tetragonal Co14 Cu1 in P42/mnm was studied in r2SCAN meta-GGA, where its largest atomic moment equals 2.03 μB, its magnetisation equals 1.84 T, its size of the spin polarisation at Fermi level equals 74 % and its lead of parallel spins over the best other order equals 135 meV per magnetic atom.
Within r2SCAN+rVV10, Na2NbI6 in R-3 (remark: the magnetic order is undecided) is found to have a largest atomic moment of 0.80 μB, a magnetisation of 0.04 T and a lead of parallel spins over the best other order of 0.0 meV per magnetic atom.
tetragonal Ca1 La2 Sb2 in I4/mmm was studied in r2SCAN+rVV10, where its largest atomic moment equals 0.07 μB, its magnetisation equals 0.00 T, its size of the spin polarisation at Fermi level equals 0.00 % and its lead of parallel spins over the best other order equals -11 meV per magnetic atom.
Within r2SCAN meta-GGA, antiperovskite Mn3ZnN in Pm-3m (remark: the magnetic order is undecided) is found to have a largest atomic moment of 3.10 μB, a magnetisation of 1.94 T, a size of the spin polarisation at Fermi level of 56 % and a lead of parallel spins over the best other order of -1 meV per magnetic atom. Measurements on Mn3ZnN (Pm-3m) find an ordered moment of 0.617 μB (cubic, for Mn, 4.2 K, Mn I site).
Within r2SCAN meta-GGA, Fe3CoAl in Cm is found to have a largest atomic moment of 2.89 μB, a magnetisation of 1.81 T, a size of the spin polarisation at Fermi level of 36 % and a lead of parallel spins over the best other order of 57 meV per magnetic atom.
Within HSE06 hybrid DFT, hexagonal Mg2 O8 V3 in P63mc (remark: the magnetic order is undecided) is found to have a largest atomic moment of 0.79 μB, a magnetisation of 0.26 T and a lead of parallel spins over the best other order of 0.0 meV per magnetic atom.
Bi3Ru3O11 in Pn-3 was studied in r2SCAN meta-GGA (remark: the magnetic order is undecided), where its largest atomic moment equals 0.71 μB, its magnetisation equals 0.04 T, its size of the spin polarisation at Fermi level equals 41 % and its lead of parallel spins over the best other order equals -29 meV per magnetic atom.
cubic Mn1 O24 Pb8 Zr7 in Pm-3m was studied in r2SCANh, where its largest atomic moment equals 2.64 μB and its magnetisation equals 0.00 T.
MnRhSi in Pnma was studied in r2SCAN meta-GGA, where its largest atomic moment equals 3.76 μB, its magnetisation equals 1.07 T, its size of the spin polarisation at Fermi level equals 7 % and its lead of parallel spins over the best other order equals 4 meV per magnetic atom.
tetragonal Br6 Cu2 K3 in I4/mmm was studied in r2SCAN meta-GGA, where its largest atomic moment equals 0.09 μB, its magnetisation equals 0.01 T and its size of the spin polarisation at Fermi level equals 9 %.
Within r2SCAN+U, orthorhombic Cr7 Ho8 Mo1 O32 in I222 (remark: 4f moments left out) is found to have a largest atomic moment of 1.45 μB, a magnetisation of 0.15 T and a lead of parallel spins over the best other order of 3 meV per magnetic atom.
Within r2SCAN+U, orthorhombic Fe1 K1 Li2 O3 in Cmcm is found to have a largest atomic moment of 3.65 μB, a magnetisation of 0.00 T and a lead of parallel spins over the best other order of -157 meV per magnetic atom.
orthorhombic Al1 Fe2 Pt3 in Cmmm was studied in r2SCAN meta-GGA, where its largest atomic moment equals 3.23 μB, its magnetisation equals 0.00 T, its size of the spin polarisation at Fermi level equals 0.00 % and its lead of parallel spins over the best other order equals -8 meV per magnetic atom.
triclinic Li16 Mn7 Nb1 O48 Te8 in P1 was studied in r2SCAN+U, where its largest atomic moment equals 3.28 μB, its magnetisation equals 0.33 T and its lead of parallel spins over the best other order equals 2 meV per magnetic atom.
Within r2SCAN meta-GGA, monoclinic O7 Si2 Ti2 in C2/m is found to have a largest atomic moment of 0.69 μB, a magnetisation of 0.00 T and a lead of parallel spins over the best other order of -3 meV per magnetic atom.
monoclinic Cr1 Li4 O6 Pd1 in C2 was studied in r2SCAN+rVV10 (remark: the magnetic order is undecided), where its largest atomic moment equals 1.67 μB, its magnetisation equals 0.23 T and its lead of parallel spins over the best other order equals 0.0 meV per magnetic atom.
Ca4Mn3SbO12 in P-1 was studied in r2SCAN+U, where its largest atomic moment equals 3.09 μB, its magnetisation equals 0.53 T, its size of the spin polarisation at Fermi level equals 100 % and its lead of parallel spins over the best other order equals 23 meV per magnetic atom.
MnVOF5·4H2O in P1 was studied in HSE06+D3 (remark: the magnetic order is undecided), where its largest atomic moment equals 3.27 μB, its magnetisation equals 0.32 T and its lead of parallel spins over the best other order equals 0.0 meV per magnetic atom.
Within DFT (PBEsol), rhombohedral Al3 Fe8 in R-3m is found to have a largest atomic moment of 2.33 μB, a magnetisation of 0.00 T, a size of the spin polarisation at Fermi level of 0.00 % and a lead of parallel spins over the best other order of -4 meV per magnetic atom.
Within r2SCAN meta-GGA, tetragonal Fe2 Zn5 in P4/mbm is found to have a largest atomic moment of 2.57 μB, a magnetisation of 0.00 T, a size of the spin polarisation at Fermi level of 0.00 % and a lead of parallel spins over the best other order of -33 meV per magnetic atom.
Within r2SCAN meta-GGA, V2Co in P42/mnm is found to have a largest atomic moment of 0.88 μB, a magnetisation of 0.00 T, a size of the spin polarisation at Fermi level of 0.00 % and a lead of parallel spins over the best other order of -7 meV per magnetic atom.
Within r2SCAN meta-GGA, orthorhombic N1 Ti1 Y2 in Immm is found to have a largest atomic moment of 0.50 μB, a magnetisation of 0.00 T, a size of the spin polarisation at Fermi level of 0.00 % and a lead of parallel spins over the best other order of -27 meV per magnetic atom.
Within r2SCAN meta-GGA, cubic Fe1 V1 in Fd-3m is found to have a largest atomic moment of 2.37 μB, a magnetisation of 0.47 T and a size of the spin polarisation at Fermi level of 68 %. In the lab, Fe1 V1 (CuZn type, Pm-3m) shows a saturation moment per atom of 0.49 μB (0 K, ordered state). In the lab, Fe1 V1 (Pm-3m) shows an ordered moment of 0.91 μB (for Fe, ordered alloy, average Fe moment).
Within r2SCAN meta-GGA, Ba2BiIrO6 in R-3 (remark: the magnetic order is undecided) is found to have a largest atomic moment of 0.88 μB, a magnetisation of 0.15 T, a size of the spin polarisation at Fermi level of 100 % and a lead of parallel spins over the best other order of -3 meV per magnetic atom.